{"formula": "Ti₅Ru₄Pd", "sg": "P4/mmm", "xc": "r2SCAN", "avg. Bader charge (Ti) [e]": 1.44, "avg. Bader charge (Ru) [e]": -1.46, "avg. Bader charge (Pd) [e]": -1.33}
{"formula": "Mg2Pd3Hg", "sg": "Cmmm", "xc": "r2SCAN", "avg. Bader charge (Mg) [e]": 1.59, "avg. Bader charge (Pd) [e]": -0.96, "avg. Bader charge (Hg) [e]": -0.31}